Calculated properties

ZrVI6 in P-31m / r2SCAN+D3(BJ) (remark: not the ground state) / mean atomic volume 38 Å³ per atom
V5Mo3 in Pmm2, at the lattice parameters of Ti5Mo3 / optB88-vdW / density of states N(E) averaged over approximately E_F ± 0.2 eV 1.301 states/eV per atom
Ce4Mn4SiGe3 in I4mm, external pressure of 15 GPa / hybrid DFT (HSE06) / mean atomic volume 17 Å³ per atom
MgAl2O4 spinel in Fd-3m, -3% [111] uniaxial strain / DFT-PBEsol / lowest ω_opt(Γ) (< 0 if imaginary) 248.7 cm-1 / lattice thermal conductivity at 300 K, averaged over x, y and z 37.14 W/m·K / phonon thermal conductivity κ_ph in the plane normal to c at 300 K 36.29 W/m·K / lattice contribution to the c-axis thermal conductivity at 300 K 38.83 W/m·K / isotopically pure lattice thermal conductivity κ_pure at 300 K, averaged over x, y and z 37.58 W/m·K; vs experiment: unstrained MgAl2O4 (Fd-3m): thermal conductivity = 15 W/(m K) (ceramic); unstrained MgAl2O4 (spinel, Fd-3m): thermal conductivity = 14.6 W/(m K) (298 K)
Zr2As in P-62m / PET-MAD-S 1.6 (machine-learned potential) / mean atomic volume 20 Å³ per atom
GaNbO4 in C2/m / vdW-DF-cx / calculated band gap E_g 3.5 eV
Cu2HgSnTe4 in I-42m, +1.5% equibiaxial strain in (001) / PET-MAD-S 1.6 (machine-learned potential) / mean atomic volume 31 Å³ per atom
MgLaAg2 in R-3m / DFT (r2SCAN) (remark: without LO-TO splitting) / highest phonon wavenumber at q = 0 (without LO–TO splitting) 227 cm-1
Cs2BaSrCl6 in P4/m / BEEF-vdW (remark: doubtful) / directional harmonic mean hole mass ⟨1/m_h*⟩⁻¹ 3.191 m_0
CaAg4P2 in Cmmm, -0.8% equibiaxial strain in (001) / DFT (r2SCAN) / density of states N(E) averaged over approximately E_F ± 0.2 eV 0.236 states/eV per atom / energy difference ΔE with respect to the unstrained lattice 0.935 meV per atom / average in-plane stress (tensile positive) -1.075 GPa
Rb2TeO3 in P321, +0.75% equibiaxial strain in (0001) / r2SCAN-L / energy difference ΔE with respect to the unstrained lattice 0.399 meV per atom / average in-plane stress (tensile positive) 0.485 GPa
Hf5Ni3 in P4/mmm / DFT-PBEsol / C33 195.7 GPa / C44 55.80 GPa / isotropic Poisson ratio (VRH) 0.335 / polycrystalline longitudinal sound velocity 4.080 km s⁻¹ / transverse elastic wave velocity in the polycrystal 2.031 km s⁻¹ / Debye temperature from elastic constants 264.1 K
Ga4AlP3Sb2 in R3m / HISS / electron band mass 0.21 m_0
Hf5SnSe12 in F222 / PET-OMat-S (machine-learned potential) / bulk modulus B_0 41 GPa
BaSrTiTe2Se2 in P21 / PET-OMat-S (machine-learned potential) / mean atomic volume 35 Å³ per atom
ε-Ag3Sn / DFT (LDA) / density of states N(E) averaged over approximately E_F ± 0.2 eV 0.250 states/eV per atom
Y3PdAg2 in P-3m1, at the lattice parameters of Y3PdZn2 / hybrid DFT (HSE06) / lowest ω_opt(Γ) (< 0 if imaginary) 44.51 cm-1
CaSnTe2 in P4/mmm, -4.5% biaxial strain in the (001) plane / DFT (LDA) / energy difference ΔE with respect to the unstrained lattice 60.16 meV per atom / average in-plane stress (tensile positive) -7.930 GPa
NbPtS3Se in P3m1 / rVV10 / bulk modulus B_0 49 GPa
Pd2NiSn4 in R-3m / hybrid DFT (HSE06) / density of states N(E) averaged over approximately E_F ± 0.2 eV 0.295 states/eV per atom
MgThI2Br4 in C2/m / DFT (LDA) / directional harmonic mean hole mass ⟨1/m_h*⟩⁻¹ 1.423 m_0 / maximum phonon frequency at Γ (simulation cell) 293.6 cm-1
ZrNbRe2 in P4/mmm, +1.12% shear strain between [100] and [001] / DFT (r2SCAN) / density of states N(E) averaged over approximately E_F ± 0.2 eV 0.572 states/eV per atom / mean Fermi speed 5.533 10⁵ m/s / energy difference ΔE with respect to the unstrained lattice 0.623 meV per atom / τ 1.077 GPa
Au2ZnSnSTe3 in Cm / optB88-vdW / mean atomic volume 31 Å³ per atom
Ti3GeTe8 in P2 / MACE-MPA-0 (machine-learned potential) / mean atomic volume 28 Å³ per atom
ScAsSe3 in P21/m / DFT (r2SCAN) (remark: doubtful) / mean high-frequency relative permittivity 12.88 / static refractive index n(0) averaged over directions 3.589
MgCd4Se5 in R3m, +1.2% equibiaxial strain in (0001) / PET-OMAD-S (machine-learned potential) / energy difference ΔE with respect to the unstrained lattice 2.054 meV per atom / average in-plane stress (tensile positive) 0.966 GPa
TiHfCr4 in F-43m / DFT-PBEsol / mean atomic volume 14 Å³ per atom
NaIn3P2Te2 in P-4m2, -3% equibiaxial strain in (001) / DFT-PBEsol (remark: without LO-TO splitting) / highest phonon wavenumber at q = 0 (without LO–TO splitting) 322 cm-1
Ta4CN3 in Pmm2 / DFT (r2SCAN) / lattice parameter a 2.874 Å / b-axis length 5.926 Å / c 5.131 Å / mass density 14.78 g/cm^3 / mean nearest-neighbour (NN) spacing 2.224 Å
MoSi2-type Ti2Pd in I4/mmm / MS1 / density of states N(E) averaged over approximately E_F ± 0.2 eV 0.577 states/eV per atom / mean Fermi speed 4.526 10⁵ m/s
InGa5As6 in P31m, -3% [11-20] uniaxial strain / hybrid DFT (HSE06) (remark: without LO-TO splitting) / highest phonon wavenumber at q = 0 (without LO–TO splitting) 279 cm-1
HfWCu4 in F-43m / hybrid DFT (HSE06) / density of states N(E) averaged over approximately E_F ± 0.2 eV 0.473 states/eV per atom / electron spin polarization in an energy window around E_F -31.76 % / largest atomic spin magnetic moment 1.959 μ_B